Computed values

Q: What does HSE06-D3//r²SCAN+rVV10 give for MoF$_{6}$ on amorphous Si$_{2}$N$_{2}$O with 1.7 NH$_{2}$/nm², 3.4 OH/nm² and 3.4 NH/nm² (molecular adsorption, coverage 0.85 nm⁻²) (remark: not checked against measurements; one small patch, and a learned potential made the glass; the surface is metastable, as it has a lower form)?
A: The adsorption energy (negative if bound) is -0.61 eV.

Task: estimate the ωB97M-V//r²SCAN+rVV10 result for BuPO3H2 adsorbed on amorphous Al2O3 with 7.2 OH per nm² (coverage 0.45 per nm², intact) (remark: not checked against measurements; one small patch, and a learned potential made the glass; the surface is metastable, as it has a lower form).
Answer: adsorption energy (negative if bound) -2.55 eV

Task: estimate the RPBE//rev-vdW-DF2 result for SiI$_{3}$OC(CH$_{3}$)(CHC(CH$_{3}$)(O)) adsorption on Ni/Si-terminated NiSi(111) (remark: the same calculation in rev-vdW-DF2 missed its lab check; a lower, chelated state may have been missed).
Answer: adsorption energy E$_{ads}$ (negative = bound) -0.25 eV and formation energy against CH$_{4}$(g), H$_{2}$O(g), SiH$_{4}$(g), HI(g) and H$_{2}$(g) 4.18 eV

Task: estimate the RPBE-D3//r²SCAN+rVV10 result for H2O adsorbed on α-cristobalite SiO2(101) with 4.9 OCH3 per nm² (coverage 0.61 per nm², intact) (remark: not checked against measurements; at best metastable, as a reacted form is lower in r2SCAN+rVV10).
Answer: adsorption energy (negative if bound) -0.38 eV

Q: What does r²SCAN+rVV10 give for SiH$_{4}$ on the rutile SnO$_{2}$ (110) surface, bare (molecular adsorption, coverage 0.78 nm⁻²) (remark: not checked against measurements; depends on the slab's thickness; at best metastable, as a reacted form is lower in r2SCAN+rVV10)?
A: The adsorption energy (negative if bound) is -0.63 eV.

Q: What does rev-vdW-DF2 give for AlCl3 adsorbed on bare Nb(110) (coverage 0.81 per nm², intact) (remark: the same calculation in r2SCAN+rVV10 missed its lab check; counts from the monomer, though the vapour can be largely dimers; at best metastable, as a reacted form is lower in r2SCAN+rVV10)?
A: The adsorption energy (negative if bound) is -2.41 eV.

Q: What does rev-vdW-DF2 give for (2,4-dimethylpentadienyl)(ethylcyclopentadienyl)ruthenium adsorbed on bare Ru(0001) (coverage 0.99 per nm², intact) (remark: the same calculation in r2SCAN+rVV10 missed its lab check; partly dissociated, with a bond stretched by over 18%)?
A: The adsorption energy (negative if bound) is -2.31 eV.

Q: What does ωB97M-V//r²SCAN+rVV10 give for Si$_{2}$H$_{6}$ adsorbed at the bare (10-10) facet of AlN (molecular adsorption, coverage 1.08 nm⁻²) (remark: not checked against measurements; at best metastable, as a reacted form is lower in r2SCAN+rVV10)?
A: The adsorption energy (negative if bound) is -0.88 eV.

Q: What does HSE06-D3//r²SCAN+rVV10 give for pyrrole adsorbed on bare Cu2O(111) (molecular adsorption, coverage 0.81 nm⁻²) (remark: the surface is metastable, as it has a lower form)?
A: The adsorption energy (negative if bound) is -1.72 eV.

Q: What does HSE06-D3//r²SCAN+rVV10 give for PH3 adsorbed on hydroxylated β-Ga2O3(010), with 5.8 terminal OH and 5.8 bridging OH per nm² (coverage 0.73 per nm², intact) (remark: not checked against measurements)?
A: The adsorption energy (negative if bound) is -0.50 eV.

Q: What does vdW-DF2 give for the HCOOH adsorption complex on clean Rh(111) (molecular adsorption, coverage 1.01 nm⁻²) (remark: the same calculation in r2SCAN+rVV10 missed its lab check; at best metastable, as a reacted form is lower in r2SCAN+rVV10)?
A: The adsorption energy (negative if bound) is -0.52 eV.

Q: What does rev-vdW-DF2//r²SCAN+rVV10 give for SiMe3Cl adsorbed on hydroxylated monoclinic ZrO2(-111), with 4.5 bridging OH per nm² (molecular adsorption, coverage 0.75 nm⁻²) (remark: not checked against measurements; at best metastable, as a reacted form is lower in r2SCAN+rVV10)?
A: The adsorption energy (negative if bound) is -0.56 eV.

Task: estimate the r²SCAN+rVV10 result for the SnCl$_{4}$/β-Si$_{3}$N$_{4}$(0001) adsorption system with site densities of 6.0 per nm² for NH$_{2}$ and 6.0 per nm² for NH (molecular adsorption, coverage 0.67 nm⁻²) (remark: not checked against measurements).
Answer: adsorption energy (negative if bound) -1.17 eV

Task: estimate the RPA@PBEsol//r²SCAN+rVV10 result for RuCp2 adsorbed on bare Si(100), with buckled dimers (p(2×2)) (molecular adsorption, coverage 0.85 nm⁻²) (remark: not checked against measurements; partly dissociated, with a bond stretched by over 18%).
Answer: adsorption energy (negative if bound) -2.05 eV

Q: What does optB88-vdW//rev-vdW-DF2 give for HCOOH adsorbed on Mo(110) precovered with 10.7 O per nm² (1.12 nm² cell) (remark: the same calculation in rev-vdW-DF2 missed its lab check on clean surfaces; the layer rearranges into a lower form than its reference)?
A: The adsorption energy E$_{ads}$ (negative = bound) is -1.17 eV and the shift in adsorption energy vs. the clean surface (positive if weaker) is 0.55 eV.

Q: What does RPBE//rev-vdW-DF2 give for Si3H8 adsorbed on Ru/Si-terminated CsCl-type RuSi(110) precovered with 1.2 dmbd per nm² (1.7 nm² cell, dmbd: 2,3-dimethylbutadiene) (remark: the same calculation in rev-vdW-DF2 missed its lab check on clean surfaces; an adsorbate has partly split; it may split as it lands)?
A: The adsorption energy E$_{ads}$ (negative = bound) is -2.04 eV.

Task: estimate the vdW-DF2 result for TiCl4 adsorbed on bare Ni(100) (coverage 1.04 per nm², intact) (remark: the same calculation in r2SCAN+rVV10 missed its lab check).
Answer: adsorption energy (negative if bound) -1.60 eV

Q: What does rev-vdW-DF2 give for CH3OH adsorbed on Ni-terminated δ-Ni2Si(100) (axes b < a < c) (remark: this method missed its lab check)?
A: The adsorption energy E$_{ads}$ (negative = bound) is -0.84 eV and the E$_{f}$ [CH$_{4}$(g)/H$_{2}$O(g)/H$_{2}$(g) reference] is 0.34 eV.

Q: What does r²SCAN+rVV10//rev-vdW-DF2 give for HCN on Ir(211) (remark: the same calculation in rev-vdW-DF2 missed its lab check)?
A: The adsorption energy E$_{ads}$ (negative = bound) is -2.27 eV and the E$_{f}$ [CH$_{4}$(g)/NH$_{3}$(g)/H$_{2}$(g) reference] is 1.32 eV.

Task: estimate the r²SCAN+rVV10 result for SiH2(NHtBu)2 adsorbed on hydroxylated bixbyite Y2O3(111), with 3.1 bridging OH per nm² (coverage 0.52 per nm², intact) (remark: not checked against measurements).
Answer: adsorption energy (negative if bound) -2.14 eV

Task: estimate the r²SCAN+rVV10 result for HNEt2 adsorbed on hydroxylated monoclinic HfO2(-111), with 2.3 terminal OH and 2.3 bridging OH per nm² (molecular adsorption, coverage 0.76 nm⁻²) (remark: not checked against measurements).
Answer: adsorption energy (negative if bound) -1.53 eV

Q: What does optB88-vdW//rev-vdW-DF2 give for SiCl$_{2}$ adsorbed on the (131) surface of C54-phase TiSi$_{2}$ with mixed Si/Ti termination (lattice parameters a < b < c) (remark: the same calculation in rev-vdW-DF2 missed its lab check; some starts fell apart, so it may be short-lived)?
A: The adsorption energy E$_{ads}$ (negative = bound) is -3.34 eV and the E$_{f}$ [HCl(g)/SiH$_{4}$(g)/H$_{2}$(g) reference] is -3.59 eV.

Q: What does r²SCAN+rVV10 give for Hf(OMe)4 adsorbed on Si0.5Ge0.5(100)-(2×1), with one H on each dimer atom (molecular adsorption, coverage 0.82 nm⁻²) (remark: not checked against measurements; one random arrangement of the alloy; counts from the monomer, though the vapour can be largely dimers; at best metastable, as a reacted form is lower in r2SCAN+rVV10)?
A: The adsorption energy (negative if bound) is -0.55 eV.

Task: estimate the optB88-vdW//rev-vdW-DF2 result for Ni(CO)$_{4}$ adsorbed on (110)-oriented, Al/Ni-terminated NiAl after prior adsorption of 3.2 CH$_{3}$ per nm² (0.94 nm² surface supercell) (remark: the same calculation in rev-vdW-DF2 missed its lab check on clean surfaces; it may split as it lands).
Answer: adsorption energy E$_{ads}$ (negative = bound) -1.80 eV